Simulation summary

At the rev-vdW-DF2 level, SiHCl$_{3}$ adsorbed on Si-terminated PtSi(011) (axes b < a < c) with 17.7 Pt per nm² adsorbed beforehand (cell cross-section 1.58 nm^2) (remark: an adsorbed state may be short-lived; it may split as it lands) shows a shortest Cl-Pt distance (adsorbate Cl, surface Pt) of 2.77 Å, a longest Cl–Si bond in the adsorbed species of 2.08 Å and a d(Si–H) in the adsorbate of 1.51 Å.